Calculated properties

With HSE06 hybrid DFT, we obtain for the Nb_Hf-S_O complex in monoclinic hafnia (charge -1, spin 1, on the O site with 3 Hf at a mean 2.08 Å, about C1 symmetry, nucleus: Hf with 6 O at 2.04 to 2.34 Å and 1 S at 2.37 Å, 4.41 Å from the atom with the most spin) an atomic spin population (Voronoi partitioning) of 0.019 electrons, a s-orbital spin population in the atom's PAW sphere of 0.001 electrons, a PAW-sphere p spin population of the atom of 0.001 electrons and a d-orbital spin population in the atom's PAW sphere of 0.016 electrons.
With harmonic transition-state theory on optB88-vdW//rev-vdW-DF2, we obtain for the reaction Ru(Me-amd)(CO)2* → Ru(Me-amd)(CO)* + CO* on Ru(0001) (Me-amd: N,N'-dimethylacetamidinate) (remark: the same calculation in rev-vdW-DF2 missed its lab check on barriers; a ligand is bound by another atom than usual) a log10 of the rate constant of the forward reaction in s⁻¹ at 200 °C of 8.4, a log10 of the rate constant of the forward reaction in s⁻¹ at 300 °C of 9.3 and a log10 of the rate constant of the forward reaction in s⁻¹ at 400 °C of 9.9.
With rev-vdW-DF2, we obtain for SiH2I2 on θ-TaN(0001) carrying a complete NH overlayer in the lattice sites of the next N layer (coverage 1.12 per nm², reacted: split into SiH2I (on N) and I (unbound), 1 I-Si bond opened) (remark: not checked against measurements; an idealized termination; other products may be lower) a reactive adsorption energy from the gas (negative if exothermic) of -0.56 eV.
With r2SCAN ΔSCF, we obtain for the Mg_Al-Ti_Al complex in wurtzite aluminum nitride (charge 0, atom: N with 1 Ti at 1.87 Å, 2 Al at 1.88 Å and 1 Mg at 2.07 Å, 1.9 Å from the defect) (remark: such values missed their lab check) a N 1s binding energy shift with respect to the pristine bulk of -0.11 eV, an initial-state contribution to the N 1s core-level shift relative to the perfect crystal of 0.24 eV and a core-hole screening component of the nitrogen 1s XPS chemical shift vs. the defect-free crystal of -0.35 eV.
Calculations on the reaction O-H* + O-GeBr3* → (O)2GeBr2* + HBr (later ligand exchange; following O-H* + GeBr4 → O-GeBr3* + HBr; the grafted Ge is bonded to one O of the surface) on a-SiO2 surface with an areal OH density of 4.1 × 10¹⁴ cm⁻² (simulation cell of area 1.45 nm²) with r2SCAN+rVV10 (remark: one patch of a glass that a learned potential made) yield an ε_HOMO of the starting slab relative to the vacuum level of -8.05 eV, a slab LUMO energy relative to vacuum before the reaction step of -3.80 eV and an outward dipole change Δμ per cell (TS − initial surface) of -0.51 e Å.
Calculations on the reaction N2H4 → NH2* + NH2* (dissociative adsorption) on uncovered Pt(111) surface (surface supercell of 1.07 nm²) with transition-state theory on rev-vdW-DF2//r2SCAN+rVV10 (remark: r2SCAN+rVV10 missed its lab check on barriers; a structure isn't fully relaxed; its electronic state is in doubt) yield a lg(k/s⁻¹), adsorbed state → TS, at 100 °C of 4.8, a lg(k/s⁻¹), adsorbed state → TS, at 200 °C of 6.4, a lg(k/s⁻¹), adsorbed state → TS, at 300 °C of 7.5 and a lg(k/s⁻¹), adsorbed state → TS, at 400 °C of 8.3.
With ωB97X-D3(BJ), we obtain for the gas-phase oxidative addition CuCp + SiH2Cl2 → CuH(SiHCl2)Cp (remark: a species has a lower, rearranged form; a species is a high-lying triplet, not what would really form) a molar reaction entropy ΔrS at T = 298 K and p = 1 bar of -104.0 J/(mol K) and a zero-point vibrational energy contribution to the heat of reaction of -10.9 kJ mol⁻¹.
Calculations on an In atom (bonded to 4 O at 2.04 to 2.07 Å) in amorphous In-Zn oxide (In:Zn = 2:1) (defect-free, quenched sample 3) with r2SCAN meta-GGA (remark: such values missed their lab check, which had only other elements; a learned potential made the glass) yield a ¹¹⁵In C_Q of 307 MHz and an EFG asymmetry parameter η of 0.27.
With r2SCAN meta-GGA, we obtain for V_Al near the interfaces of SiO2 on polar-terminated Al0.25Ga0.75N (distance into Al0.25Ga0.75N from interface 1 of 5.9 Å, interface 1 being the metal-polar (0001) face of Al0.25Ga0.75N against SiO2, neighbours 4 N) (remark: one site in one model; the defect moves or rebonds away from this site; not converged with the cell's size; an unsure charge correction; a broken-symmetry spin state; the same calculation in HSE06 missed its lab check) a defect effective U parameter centered on charge state +2 of -0.39 eV.
With HSE06 hybrid DFT, we obtain for the H-decorated V_O near the interface between SiO2 and the polar GaN surfaces (1.2 Å into amorphous SiO2 from interface 1 (Ga face, (0001), of GaN)) (remark: one site in one model) a M_tot (spin) for charge state 0 of 1 μ_B, a shortest bond length of the H atom, to Si, charge state 0 of 1.533 Å, an IAO charge of the H atom, charge state 0 of -0.22 e and a largest Hirshfeld atomic magnetic moment, on Ga, in charge state 0 of 0.51 μ_B.
With PBE0-D3(BJ) on r2SCAN+rVV10 geometries, we obtain for the reaction W-O + H2O → W-OH + H-O of one molecule with one W-O bond in amorphous phase of WO3 (3-bond average, typical sites) (remark: the same calculation in r2SCAN+rVV10 missed its lab check on reaction energies; a learned potential made the glass; its cells are open ones, with large voids; the search is unsure in glasses with a metal; at some sites the attacked bond doesn't fully break) a product-state energy with the free molecule plus empty glass as the zero of energy (negative = more stable) of 0.08 eV.
With HISS, we obtain for an intact Al–O bond close to the Al2SiO5/GaN(0001) interface (1.4 Å into the amorphous Al2SiO5 from interface 1, the Ga face, (0001), of GaN against Al2SiO5, total charge 0, reaction: Al-O + H2 → Al-H + H-O) (remark: one path at one site in one model; the bonds that change differ from those named; not checked against measurements) a formation energy of the initial state from the neutral site and gas-phase H2 of 0.58 eV, a saddle-point energy relative to the neutral site and H2 at infinite separation of 3.33 eV and a final-state energy relative to the isolated neutral site and gas-phase H2 of 2.61 eV.
With HISS, we obtain for F on N's site near the interface of Al2O3 on GaN(0001) (6.2 Å into the GaN from interface 1, the Ga face, (0001), of GaN against Al2O3) (remark: one site in one model; shallow levels aren't counted) a most stable defect charge state with the Fermi energy at the valence-band maximum of GaN of 2 e and a lowest-energy charge state with the Fermi level at the GaN CBM of 0.00 e.
With r2SCAN meta-GGA, we obtain for B on Si's site next to Si on Hf's site in HfSiO4 (space group I41/amd) (charge -1, Cs symmetry, local vibrational mode: the 2nd highest of 3, mainly a stretch of O-B, in a phonon gap) an angle between the c axis and the displacement of the defect B atom of 12 °.
With rev-vdW-DF2, we obtain for adsorbed cyclo[C(CH3)(NCH3)N(CH3)Si] on Ni–Si-terminated NiSi(010) (lattice setting b < a < c) (remark: a bond is so stretched that an adsorbate may be little more than its pieces; some starts fell apart, so it may be short-lived) a d(N_ads–Si_surf), shortest of 1.76 Å, a d(C_ads–Si_surf), shortest of 2.06 Å, a d(Si_ads–Ni_surf), shortest of 2.24 Å, a nearest-neighbor distance from adsorbate Si to surface Si of 2.31 Å, a largest C-N bond length inside the adsorbate of 1.49 Å and a C-C bond length of the adsorbed species of 1.53 Å.
With r2SCAN meta-GGA, we obtain for trigonal Si3N4 (silicon nitride) (space group P31c) (α-Si3N4-type, (0001)[-12-10] shear, other stresses relaxed) (remark: the indices depend on the axes' setting, which may be turned 180° about c from the usual one) a true (Cauchy) shear stress when sheared by 1.4% of 1.90 GPa, a true (Cauchy) shear stress when sheared by 3.5% of 4.76 GPa, a true (Cauchy) shear stress when sheared by 7% of 9.47 GPa, a true (Cauchy) shear stress when sheared by 10.5% of 14.1 GPa, a true (Cauchy) shear stress when sheared by 14% of 18.6 GPa and a true (Cauchy) shear stress when sheared by 17.5% of 22.9 GPa.
Calculations on the Pt_Si-Sn_Si complex in diamond cubic silicon (space group Fd-3m) (charge +1, spin 1/2, about Cs symmetry, nucleus: Si with 4 Si at 2.35 Å, 3.76 Å from the atom with the most spin, mean of 2 alike) with HSE06 hybrid DFT (remark: the isotropic part lacks core polarization) yield an eigenvalue of A(²⁹Si) closest to zero of -11.9 MHz, an intermediate-magnitude principal value of the ²⁹Si hyperfine tensor of -12.4 MHz and a largest-magnitude principal component of A(²⁹Si) of -24.4 MHz.
With LAK on r2SCAN geometries, we obtain for an In atom (bonded to 5 O; 2.63 Å from the defect) at interstitial H (charge +1; as a hydroxyl; nearest metals Zn at 2.3 Å, In at 2.4 Å, In at 2.4 Å, In at 2.6 Å and In at 3.7 Å) in indium zinc oxide (amorphous, 5 In per 1 Zn) (remark: such values missed their lab check, which had only other elements; a learned potential made the glass) a ¹¹⁵In C_Q of 171 MHz.
Calculations on an In atom (neighbours O at 2.11, 2.16, 2.17, 2.23, 2.39 and 2.41 Å; nearest metal Ga at 3.06 Å; 3.08 Å from the defect) at interstitial H (charge +1; as a hydroxyl; nearest metals Ga at 2.5 Å, In at 2.6 Å, In at 2.8 Å, In at 3.1 Å and In at 3.3 Å) in amorphous mixed oxide of indium, gallium and zinc in the atomic proportions 3:2:1 with r2SCAN meta-GGA (remark: such values missed their lab check, which had only other elements; a learned potential made the glass) yield a ¹¹⁵In C_Q of 299 MHz and an EFG asymmetry parameter η of 0.54.
With HSE06 ΔSCF on r2SCAN+rVV10 geometries, we obtain for a C atom (in C4FeO4; bonded to O and Fe; C-O 1.15 Å, C-Fe 1.75 Å; one of 2 alike) of the adsorbed product of the step Fe(CO)5 → Fe(CO)4* + CO on (0001)-oriented α-Al2O3 with its surface hydroxylated to 15.3 bridging OH per nm² (surface coverage 0.73 nm⁻²) (remark: its lab check passed, but had no case like this; the product may have lower forms; less sure, as electrons probably drifted into a level that the hole pulls down) a C 1s binding energy (referenced to the vacuum level of the adsorbate-free surface, calibrated to one measured line) of 291.61 eV.
Calculations on the Si_Ge-V_O complex in argutite (germania) (charge +2, C2v symmetry, atom: the defect's Si, with 5 O as neighbours) with r2SCAN meta-GGA yield an Einstein frequency along the stiffest axis (all other atoms fixed) of 598 cm^-1, a second-highest vibrational wavenumber from the single-atom partial Hessian (all other atoms frozen) of 580 cm^-1 and a ν̃_E (softest axis, all other atoms fixed) of 494 cm^-1.
Calculations on a perfect crystal of C11b MoSi2 (pulled normal to (101) at 0 K with the lateral lattice held and no shear, in its smallest cell, which allows no slip, tension positive) with r2SCAN meta-GGA yield a normal component of stress at 0% extension of 0.0 GPa, a normal component of stress at 3% extension of 12.2 GPa, a normal component of stress at 6% extension of 22.2 GPa, a normal component of stress at 9% extension of 30.0 GPa, a normal component of stress at 12% extension of 35.9 GPa and a normal component of stress at 15% extension of 40.0 GPa.
With binary-encounter-Bethe (BEB) theory on G0W0 levels//ωB97X-D3(BJ), we obtain for gaseous SiMe3(NiPr2) (name: (diisopropylamino)trimethylsilane) (remark: not checked against measurements) a total ionisation cross section σ_ion for 8 eV electrons of 0.00262 Å², a total ionisation cross section σ_ion for 10 eV electrons of 0.360 Å², a total ionisation cross section σ_ion for 12 eV electrons of 1.12 Å², a total ionisation cross section σ_ion for 15 eV electrons of 4.35 Å², a total ionisation cross section σ_ion for 20 eV electrons of 12.2 Å² and a total ionisation cross section σ_ion for 30 eV electrons of 23.3 Å².
Calculations on Pb-substituted In2O3 (Ia-3, 6.25% of the In sublattice, dopant concentration 1.9×10²¹ cm⁻³) (periodic array of neutral dopants, site beside 6 O, at the undoped r2SCAN lattice, a competing form, moved to the site beside 6 O, site symmetry -3) with r2SCAN meta-GGA (remark: not checked against measurements) yield a ΔE relative to the preferred form with site symmetry 2 of 0.03 eV, a ⟨dNN⟩ around Pb of 2.266 Å and a displacement of the Pb atom from its ideal lattice site of 0.00 Å.